compound, symmetry, system, method, energy relative to the P3m1 order with 25% unlike pairs [meV/atom]
ordered Ga0.5Al0.5N, P3m1, P3m1 order with 50% unlike pairs, PBEsol, 1.528
ordered GaP0.5Sb0.5, P3m1, P3m1 order with 50% unlike pairs, PBEsol, 4.112